Calculated properties

B1 PbTe, hafnium replacing lead (HfPb), 1 out of 16 / mTASK / largest spin moment on one atom 0.358 μB
chalcopyrite ZnGeP2, niobium replacing zinc (NbZn), 1 out of 8 / r2SCAN / largest spin moment on one atom 0.615 μB
InGa2Al3P6 (P3m1), neutral phosphorus vacancy defect (VP) (next to 3 Al and 1 Ga), simulation box of 48 atoms / r2SCAN / largest spin moment on one atom 0.086 μB
keatite (SiO2), fluorine replacing oxygen (FO) (site 1 of 3), 1 out of 24 / HSE06 (remark: doubtful: differences from other cells or methods may come from unequal k-meshes, smearings or other settings) / largest spin moment on one atom 0.137 μB
TiV2MoO10 (P4), neutral vanadium vacancy defect (Va(V)), simulation box of 28 atoms / PBEsol (remark: doubtful: differences from other cells or methods may come from unequal k-meshes, smearings or other settings) / largest spin moment on one atom 0.371 μB
CaAl2O4 (P21/m), Bi substituting for Ca, 1 in 4 / HSE06 (remark: doubtful) / largest spin moment on one atom 0.193 μB
Mg5VO6 (C2/m) / LDA / largest spin moment on one atom 3.034 μB
ZrTi4Co (P4/mmm), (110) surface, 8.3 Å film / PBEsol (remark: doubtful) / largest spin moment on one atom 0.000 μB